Simulation summary

When the gas-phase reaction RuF3 + H2 → RuHF2 + HF is calculated with CCSD(T)//PBE0-D3(BJ) (remark: not checked against measurements; oxidative addition wasn't searched), the activation enthalpy at 298 K (one step, from separated reactants) is 41.9 kJ/mol.
We ran DFT (r2SCAN) on P6_3mc ZnO with a substitutional Si_Zn concentration of 8.8×10²⁰ cm⁻³ (2.08% of Zn sites) (periodic neutral impurities, r2SCAN lattice of the undoped host, spin-orbit coupling neglected) (remark: the same calculation in HSE06 missed its lab check) and found that its Fermi level above the valence band edge is 2.625 eV, its rise of the absorption edge is 1.570 eV, its optical effective mass of the electrons is 0.528 m_e and its unscreened plasma energy is 2.15 eV.
We ran ωB97M-V//ωB97X-D3(BJ) on the gas-phase dissociative ionization e⁻ + In(acac) → In + acac⁺ (rearranged) + 2 e⁻ (acac: acetylacetonato) (remark: not checked against measurements) and found that its thermochemical threshold energy at 0 K is 12.13 eV.
When nitrogen at the oxygen position neighboring nitrogen at the oxygen position in alpha-alumina (space group R$\bar{3}$c) (charge +2, spin 1, about C1 symmetry, nucleus: O with 4 Al at 1.85 to 2.01 Å, 3.24 Å from the atom with the most spin) is calculated with DD-PBE0 on HSE06 geometries, the isotropic ¹⁷O hyperfine coupling a is -5.59 MHz, the axial ¹⁷O hyperfine coupling b (A∥ = a + 2b) is -2.33 MHz, the quadrupole coupling eQVzz/h of ¹⁷O is 2.34 MHz and the net spin on the atom (in its Voronoi cell) is 0.024 electrons.
We ran DD-r2SCAN on fluorine at the oxygen position neighboring carbon at the oxygen position in monoclinic HZO (space group Pc) (chemically ordered alloy, most stable configuration at every charge state) (remark: not checked against measurements) and found that its relaxation volume (charge +1, Fermi level at the valence band top) is 7.0 Å³, its relaxation volume (charge +1, Fermi level at the conduction band bottom) is 9.2 Å³, its slope of the formation energy with tensile biaxial strain in the (001) plane (charge +1, Fermi level at the valence band top) is -85 meV/% and its slope of the formation energy with tensile strain under uniaxial stress along [100] (charge +1, Fermi level at the valence band top) is 25 meV/%.
We ran B3LYP-D4/C-PCM with no outer waters on [Fe(NH$_{2}$OH)(OH)(H$_{2}$O)$_{4}$]+ in water (octahedral, quintet, ligand bound by 1 amine N, protonated at O on N; ligand, in any protonation state: hydroxylamine) and found that its bond length from Fe to the ligand's amine N is 2.255 Å, its bond length from Fe to hydroxide is 1.986 Å, its shortest bond length from Fe to water is 2.201 Å and its longest bond length from Fe to water is 2.217 Å.
When wurtzite AlN co-doped with In (4.17% of cation sites) and La (4.17% of cation sites) (zero stress, one Al$_{44}$In$_{2}$La$_{2}$N$_{48}$ special quasirandom structure (SQS), single-domain) is calculated with r2SCAN+rVV10 (remark: this method missed its lab check), the piezoelectric constant d33 is 5.6 pm/V, the piezoelectric constant d31 is -2.4 pm/V, the piezoelectric constant d15 is -4.0 pm/V and the piezoelectric constant d33,f of a clamped film (along c) is 4.15 pm/V.
When a vacancy on the indium sublattice neighboring aluminum at the zinc position in monoclinic IGZO (space group P2/m) (Ga and Zn ordered in rows, charge -1, spin 1/2, on the In site with 6 O at a mean 2.19 Å, about Cs symmetry, nucleus: In with 6 O at 2.10 to 2.28 Å, 2.22 Å from the atom with the most spin, mean of 2 alike) is calculated with DD-PBE0 on HSE06 geometries (remark: the isotropic part lacks core polarization), the isotropic ¹¹⁵In hyperfine coupling a is -77.3 MHz and the axial ¹¹⁵In hyperfine coupling b (A∥ = a + 2b) is -2.12 MHz.
We ran transition-state theory on rev-vdW-DF2//r2SCAN+rVV10 on (cyclopentadienyl)tris(dimethylamido)hafnium adsorbed on a full inhibitor layer of 2,2,6,6-tetramethyl-3,5-heptanedione (enol) (bound by Hthd → C11H19O2* + ½ H2; 1.3 per nm²), less one molecule per cell, on bare (110) face of tungsten (surface cell area 1.48 nm²) (remark: not checked against measurements; with estimated vibrations) and found that its Arrhenius activation energy of molecular desorption (250 °C) is 2.31 eV, its log10 of the rate constant of molecular desorption in s⁻¹ (150 °C) is -3.6, its log10 of the rate constant of molecular desorption in s⁻¹ (250 °C) is 1.7 and its log10 of the rate constant of molecular desorption in s⁻¹ (350 °C) is 5.3.
We ran HSE06-D3(BJ)//r2SCAN+rVV10 on the reaction In* + F* + Hhfac(g) → In(hfac)* + HF(g) at a top In atom (originally bonded to 6 F) on InF$_{3}$(01$\bar{1}$2) (1.17 nm² supercell) (remark: not checked against measurements) and found that its reaction energy of the ligand's uptake is -0.34 eV.
We ran DFT (r2SCAN) on an O atom (bonded to 1 In and 3 Zn; 3.77 Å from the defect) at interstitial H (charge +1; as a hydroxyl; nearest metals Zn at 2.4 Å, In at 2.8 Å, Zn at 2.8 Å, Zn at 2.8 Å and In at 2.9 Å) in amorphous In-Zn mixed oxide with a molar In-to-Zn ratio of 1:5 (remark: such values missed their lab check; a learned potential made the glass; includes a lasting rearrangement of the glass; the sign means little, as η is near 1) and found that its quadrupole coupling C_Q of ¹⁷O is 2.70 MHz and its field-gradient asymmetry η is 0.99.
When the reaction Ga(CH3)3(g) + H* → Ga(CH3)2* + CH4(g) (exchange with a surface group; the molecule's C atom bonds to the surface group's H atom, and the rest of the molecule stays on the surface) at a surface P atom on H-covered In0.5Ga0.5P(001)-2×2 (one H on each dimer, 1.28 nm² cell) is calculated with r2SCAN+rVV10 (remark: one random arrangement of the alloy), the C-H distance at the transition state (a bond that the reaction forms) is 1.49 Å, the Ga-C distance at the transition state (a bond that the reaction breaks) is 2.16 Å, the P-H distance at the transition state (a bond that the reaction breaks) is 1.66 Å and the lower bound on the transition state's imaginary frequency is 986 cm-1.
When one Rh atom on free-standing graphene with a single C vacancy under 6% biaxial tensile strain is calculated with RPBE on r2SCAN+rVV10 geometries (remark: the same calculation in r2SCAN+rVV10 missed its lab check), the binding energy (at its deepest site, against the free atom, positive if bound) is 8.59 eV, the energy relative to the free atom (at the transition state for passing through) is -7.01 eV, the energy relative to an adatom on the pristine sheet (at its deepest site) is -7.06 eV and the energy relative to an adatom on the pristine sheet (at the transition state for passing through) is -5.48 eV.
We ran rev-vdW-DF2 on r2SCAN+rVV10 geometries on the reaction Si-O + HCl → Si-Cl + H-O of one molecule with one Si-O bond in Si$_{2}$N$_{2}$O with an amorphous structure (one bond selected for low E$_{TS}$, r = 1.63 Å, θ(Si–O–Si) = 122°, nearest neighbors of attacked Si: 3 O and 1 N, of leaving O: 2 Si) (remark: not checked against measurements; a learned potential made the glass) and found that its energy of the molecule beside the bond before it reacts (relative to the free gas and the empty glass) is 0.01 eV.
We ran r2SCAN+rVV10 on CF$_{2}$ adsorbed on the fluorinated m-HfO$_{2}$($\bar{1}$11) surface with a surface F density of 18.3 nm⁻² (molecular adsorption, coverage 0.76 nm⁻²) (remark: the surface is metastable, as it has a lower form) and found that its shortest bond from adsorbate C to surface Hf is 2.49 Å and its largest change in C-F bond length on adsorption is -0.029 Å.
When Mo5 cluster on Ti(0001) is calculated with DFT (PBEsol) (remark: the slab's magnetism may be an artefact; the same calculation in r2SCAN+rVV10 missed its lab check; reactions weren't searched for, so a lower one may exist), the energy of a form that breaks surface bonds, relative to the lowest intact form is -0.01 eV.
When an O atom (bonded to 2 In and 2 Zn at 1.97 to 2.28 Å) (the lower in coupling of 2 such) in amorphous In-Zn mixed oxide with a molar In-to-Zn ratio of 1:1 (pristine, quenched model 1) is calculated with DFT (r2SCAN) (remark: such values missed their lab check; a learned potential made the glass), the quadrupole coupling C_Q of ¹⁷O is -1.52 MHz and the field-gradient asymmetry η is 0.79.
We ran optB88-vdW//rev-vdW-DF2 on the reaction Al(N(CH3)2)2(Cp)* → Al(N(CH3)2)2* + (Cp)* on Al-terminated θ-CuAl2(001) (remark: this method puts whole depositions too far uphill) and found that its reaction energy (each species adsorbed separately) is -0.13 eV.
We ran RPBE + dilute-defect thermodynamics on a vacancy on the cobalt sublattice in cubic cobalt disilicide (space group Fm$\bar{3}$m) (remark: not checked against measurements) and found that its effective formation energy at low temperature (stoichiometric crystal) is 0.83 eV.
We ran ωB97M-V//r2SCAN+rVV10 on HfCl4 adsorbed on hydroxylated bixbyite In2O3(111), with 3.4 bridging OH per nm² (coverage 0.56 per nm², reacted: split into HfCl3 (on In and O) and Cl (on In), 1 Hf-Cl bond opened) (remark: not checked against measurements; other products may be lower) and found that its reactive adsorption energy from the gas (negative if exothermic) is -3.76 eV.
We ran DFT (LDA) on wurtzite BeO with Mg on 41.7% of the cation sites (stress-free, one quasi-random Be28Mg20O48 cell, single domain) (remark: not checked against measurements) and found that its piezoelectric constant e33 is 2.08 C/m², its piezoelectric constant e31 is -0.49 C/m², its piezoelectric constant e15 is -0.27 C/m² and its piezoelectric constant e31,f of a clamped film is -1.62 C/m².
We ran PBEsol on HSE06 geometries on interstitial Si in α-quartz SiO2 (space group P3221) (charge +1, spin 1/2, about C1 symmetry) (remark: the state is in doubt) and found that its net spin on all the O atoms is 0.30 electrons and its net spin on all the Si atoms is 0.70 electrons.
We ran HISS on model 2 of the a-SiO$_{2}$/a-InGaZnO$_{4}$ interface with a nearby O vacancy and added H (in the amorphous SiO$_{2}$, 5.7 Å away from interface 2) (remark: one site in one model; shallow levels aren't counted; the passivant doesn't stay bonded at the defect; its depth differs with its charge) and found that its stable charge with the Fermi level at the VBM of amorphous InGaZnO4 is 3 e and its stable charge with the Fermi level at the CBM of amorphous InGaZnO4 is 1 e.
We ran ωB97M-V//ωB97X-D3(BJ) on the gas-phase dissociation TiMeF3⁺ → TiMeF2⁺ + F (remark: not checked against measurements) and found that its dissociation energy at 0 K is 4.02 eV.